Task: estimate the HSE06 result for monoclinic BaS2C2N2 [C2/c].
Answer: computed smallest direct band-gap energy Eg,dir 5.14 eV and computed band gap including spin-orbit coupling 5.12 eV

Task: estimate the r²SCAN+rVV10 result for C16H14O2 [P21212].
Answer: computed smallest direct band-gap energy Eg,dir 3.31 eV

Task: estimate the HSE06 result for orthorhombic RaTe2O6 [Cmcm].
Answer: computed smallest direct band-gap energy Eg,dir 3.96 eV, computed band gap including spin-orbit coupling 3.31 eV and computed direct gap Eg,dir with spin-orbit coupling included 3.96 eV

Task: estimate the GW (G0W0@r²SCAN) result for SrCa4O5 [C2/m].
Answer: computed smallest direct band-gap energy Eg,dir 6.64 eV, renormalisation factor Z at the valence-band maximum 0.77, quasiparticle renormalization factor Z at the CBM 0.85, computed band gap including spin-orbit coupling 6.28 eV and computed direct gap Eg,dir with spin-orbit coupling included 6.62 eV